First-principles data

formula  case  functional  remark  result
regular Hf atom (as a self-trapping site) near the interface of HfO2/SiO2 on Si0.75Ge0.25(001) strained to Si  0.7 Å into the amorphous SiO2 from interface 2, the first interface of SiO2 with HfO2, at a site bonded to 5 O  HISS  one site in one model; one charge is only metastable; the same calculation in HSE06 missed its lab check  defect transition level (0/-1) above E_V of Si0.75Ge0.25 1.56 eV
interstitial Si near the interface of HfO2/SiO2 on Si(001)  2.6 Å into the amorphous SiO2 from interface 1, the upper (001) face of Si against SiO2, bonded to 2 O at charge +2, bonded to 1 O + 2 Si at charge -2  r²SCAN  one site in one model; one charge is only metastable; its depth differs with its charge; the same calculation in HSE06 missed its lab check  +2/+1 CTL with respect to the VBM of Si -0.47 eV